Calculations on Ir7Ti (space group Fm-3m, no. 225) with DFT (PBEsol) yield a density of states within about 0.2 eV of the Fermi level of 0.739 states/eV per atom, a shear modulus (Hill average) of 220.3 GPa, a Young's modulus (Hill average) of 548.2 GPa, an elastic constant C11 of 581.9 GPa, an elastic constant C12 of 245.0 GPa and an elastic constant C44 of 263.6 GPa.